orthorhombic Ti<sub>3</sub>Al<sub>5</sub> in Pmmm, No. 47
functional: r2SCAN
second-order elastic constant C<sub>11</sub>: 205 GPa
second-order elastic constant C<sub>12</sub>: 76.7 GPa
second-order elastic constant C<sub>13</sub>: 75.2 GPa
second-order elastic constant C<sub>22</sub>: 201 GPa
second-order elastic constant C<sub>23</sub>: 66.7 GPa
second-order elastic constant C<sub>33</sub>: 216 GPa

Pd21Ge8 in I41/a
functional: r2SCAN
bulk modulus: 169 GPa

monoclinic Sr<sub>2</sub>(CN<sub>2</sub>)ICl in Cm, No. 8
functional: r2SCAN with spin–orbit coupling
valence-band spin splitting: 0.00 meV
valence-band linear Rashba/Dresselhaus spin-splitting coefficient: 0.05 eV Å
CB spin splitting: 0.00 meV

orthorhombic BaEr<sub>2</sub>ZnO<sub>5</sub> in Pnma, No. 62
functional: r2SCAN
second-order elastic constant C<sub>44</sub>: 60.5 GPa
second-order elastic constant C<sub>55</sub>: 97.9 GPa
second-order elastic constant C<sub>66</sub>: 44.2 GPa

tetragonal BaMgSn in P4/nmm, No. 129
functional: r2SCAN
bulk modulus: 33 GPa

rhombohedral PaTi<sub>4</sub>S<sub>8</sub> in R-3m, No. 166
functional: HSE06
calculated E<sub>gap</sub>: 0.0 eV

NiPd8Cu2 in C2/m
functional: r2SCAN
maximum ρλ over the transport axes: 14.4 ×10⁻¹⁶ Ω m²
transport spin polarization P<sub>t</sub>: 46 %

orthorhombic CaMgPtIn in Amm2, No. 38
functional: r2SCAN
interband part of Im ε(ω) at a photon energy of 3 eV: 13
interband part of Im ε(ω) at a photon energy of 5 eV: 3.4

monoclinic Tl<sub>2</sub>PuSnTe<sub>4</sub> in P2/m, No. 10
functional: r2SCAN+rVV10
⟨V<sub>Bader</sub>⟩(Tl): 31.4 Å³
⟨V<sub>Bader</sub>⟩(Pu): 23.0 Å³
⟨V<sub>Bader</sub>⟩(Sn): 24.8 Å³
⟨V<sub>Bader</sub>⟩(Te): 40.5 Å³

wurtzite BeS in P63mc
functional: r2SCAN
n(S 3p) per atom summed over filled states: 4.5
occupied S 3p band centre relative to the VBM: -2.81 eV

monoclinic CaPb<sub>2</sub>O<sub>2</sub>Br<sub>2</sub> in C2/m, No. 12
functional: r2SCAN+rVV10
effective mass of holes at 13° to the ab-plane normal: 1.7 m_e
hole effective mass along the b axis: 2.8 m_e
valence-band hole effective mass at an angle of 13° to a: 32 m_e

monoclinic Ag<sub>2</sub>BiCl<sub>5</sub> in C2/c, No. 15
functional: r2SCAN+rVV10
calculated direct gap E<sub>g</sub>,dir with spin-orbit coupling included: 1.80 eV

rhombohedral gadolinium oxyfluoride
functional: r2SCAN
bulk modulus: 140 GPa

alpha-V<sub>4</sub>As<sub>3</sub>
functional: r2SCAN
DOS at E<sub>F</sub>: 0.51 per eV per atom

triclinic MgVP<sub>2</sub>O<sub>7</sub> in P-1, No. 2
functional: r2SCAN+U
⟨V<sub>Bader</sub>⟩(Mg): 5.4 Å³
⟨V<sub>Bader</sub>⟩(V): 10.6 Å³
⟨V<sub>Bader</sub>⟩(P): 2.7 Å³
⟨V<sub>Bader</sub>⟩(O): 14.3 Å³

Ba2PtGaN in P21/m
functional: r2SCAN+rVV10
Fermi-level density of states g(E<sub>F</sub>) in the presence of SOC: 0.26 per eV per atom